Calculated properties

Q: What does r2SCAN+D4 give for CdHg2S2Se (R3m)?
A: The volume per atom is 27 Å³/atom.

Task: estimate the LDA result for C4H12F4O2Se2Sn2 (P-1) (at 8 GPa).
Answer: calculated band gap 3.4 eV

Q: What does optB88-vdW give for TaVS2Se2 (R3m) (on the lattice of TaMoS2Se2)?
A: The DOS near EF (about ±0.2 eV) is 0.649 states/eV per atom, the spin polarization near EF is -24.75 % and the maximum atom-resolved spin moment is 0.912 μ_B.

Q: What does r²SCAN give for TiVB2 (Pmc21) (at 5 GPa)?
A: The longest B bond length in the first coordination shell is 1.777 angstrom and the volume change is -1.954 %.

Q: What does r²SCAN give for TaCr2CN2 (P3m1)?
A: The formation energy per atom is -0.4 eV/atom.

Q: What does LDA give for W3MoS8 (Imm2) (-3% biaxial strain in the (010) plane) (remark: doubtful)?
A: The CBM effective mass is 0.48 m0.

Q: What does SevenNet-l3i5 (machine-learned potential) give for Mn3CoPtNi (P4mm)?
A: The Hill shear modulus is 53.85 GPa, the Young's modulus E in the Hill approximation is 142.6 GPa, the C11 is 187.0 GPa, the C12 is 140.3 GPa, the C13 is 108.7 GPa and the C33 is 150.7 GPa.

Task: estimate the r2SCAN+D3(BJ) result for Sr3Bi2Se6 (R-3m).
Answer: volume per atom 30 Å³/atom